First-principles data

chalcopyrite silver indium disulfide (uniaxial strain ∥ [100]: +1%) was studied in DFT-PBEsol (remark: without LO-TO splitting), where its highest-frequency Γ mode without LO–TO splitting equals 311 cm^-1.